First-principles data

r²SCAN+rVV10 gives a shorted capacitor of polar (Pca21) Hf0.5Zr0.5O2 (111) between Pt(111) electrodes (6 cation planes thick, ordered alloy, fcc Pt strained to fit the film, abrupt single-domain model, polarization counted from cubic fluorite, with Nb in place of all the outermost cations and 1/2 O added for each outermost cation at its top interface, polarized toward the top interface, at the interface that the polarization points toward) (remark: not checked against measurements; an electrode reconstructed; the film became distorted at an interface; the film reconstructed here) an areal density of contacts from the film's O to the electrode's Pt of 8.8 per nm², a shortest length of contacts from the film's O to the electrode's Pt of 2.04 Å, a mean length of contacts from the film's O to the electrode's Pt of 2.17 Å, an areal density of contacts from the film's Nb to the electrode's Pt of 15.5 per nm², a shortest length of contacts from the film's Nb to the electrode's Pt of 2.78 Å and a mean length of contacts from the film's Nb to the electrode's Pt of 3.16 Å.